| Formula | Space group | System | Theory | Remark | Result |
|---|---|---|---|---|---|
| Cs3CdBr5 | I4/mcm | Ga substituting for Cd, 1 in 4 | TM | doubtful: it includes the strain energy of another functional's geometry | energy of substitution 1.2 eV |
| cubic Sn3SrBa4O12 | Im-3m | neutral oxygen-site vacancy (next to 1 Sn), relative to the pure elements, supercell of 40 atoms | vdW-DF-C09 | doubtful: it includes the strain energy of another functional's geometry | E_f 0.3 eV |
| LaZnAl2Si | I4mm | - | r2SCAN meta-GGA | - | density of states within about 0.4 eV of the Fermi energy 0.429 states/eV per atom |
| Sc4SbTe3 | I4/mmm | (100) surface, 11.6 Å film | DFT (PBEsol) | - | E_surf 0.4 J/m2 |
| SrRu2O6 | P-31m | C substituting for O, 16.7% C | HSE06 hybrid DFT | doubtful | M_tot per cell 0.000 Bohr magnetons; maximum atom-resolved spin moment 0.073 Bohr magnetons |
| cubic perovskite MoBaO3 | Pm-3m | arsenic-on-oxygen substitution, substitution level 1/24 | DFT (PBEsol) | - | density of states within about 0.4 eV of the Fermi energy 0.373 states/eV per atom |
| RuZnSn4 | I4/mcm | Cu substituting for Ru, 1 in 4 | HSE06 hybrid DFT | doubtful | energy of substitution 2.6 eV |
| tetragonal SnIrBaGe | P4/nmm | (100) surface, 4.2 Å thick | PET-MAD-S 1.6 (machine-learned potential) | - | E_surf 0.7 J/m2 |
| hexagonal Al3Ni2IrY3 | P-62m | - | r2SCAN-L | doubtful: it includes the strain energy of another functional's geometry | formation enthalpy -0.7 eV atom⁻¹ |
| cubic Fe11Si5 | Pm-3m | platinum-on-iron substitution (next to 3 Fe and 5 Si), substitution level 1/22 | r2SCAN meta-GGA | - | cell length a 5.631 Å; average nearest-neighbor distance at the 8-coordinate dopant site 2.531 Å; ΔV_atom/V_atom 5.241 % |
| Pt | - | (10-10)-cut slab, thickness ≈ 10 Å, Ir substituted for the outermost Pt | DFT-LDA | doubtful | density of states within about 0.2 eV of the Fermi energy 1.390 states/eV per atom |
| trigonal Co2CdF6 | P-31m | (10-10) surface, 13.4 Å thick | r2SCAN+rVV10 | - | maximum atom-resolved spin moment 2.699 Bohr magnetons |